Computed values

* Ag3TaSSe3 (space group R3m, No. 160): DFT-HSE06 electron effective mass m* 0.57 m₀
* Ga4NP2Bi (space group R3m, No. 160): SevenNet-l3i5 (machine-learned potential) (remark: doubtful: it relaxed to a cell whose proportions differ from the given one's by over 8%) elastic stiffness constant C11 78.70 GPa, elastic stiffness constant C12 45.82 GPa, elastic stiffness constant C13 50.86 GPa, elastic stiffness constant C33 125.9 GPa, elastic stiffness constant C44 -0.72 GPa